{"formula": "amorphous InGaZnO4", "case": "O atom (bonded to 1 In, 1 Ga and 2 Zn; to 1 In, 1 Ga and 1 Zn without the defect; 3.78 Å from the defect) at an O vacancy (charge +2; the missing O was bonded to 1 Ga and 2 Zn; nearest metals Zn at 1.9 Å, Ga at 2.1 Å, Zn at 2.6 Å, Zn at 2.8 Å and Zn at 3.3 Å)", "xc": "LAK on r²SCAN geometries", "remark": "such values missed their lab check; a learned potential made the glass", "oxygen-17 quadrupolar coupling C_Q [MHz]": 3.62}